A defect pair of a Si atom occupying a Hf lattice site and a Sc atom occupying a Hf lattice site in m-HfO2 (charge 0, spin 1/2, about C1 symmetry, nucleus: Hf with 7 O at 2.02 to 2.33 Å, 3.54 Å from the atom with the most spin) was studied in PBEsol on HSE06 geometries (remark: a lower, rearranged state exists), where its local spin population from Voronoi analysis equals 0.001 electrons.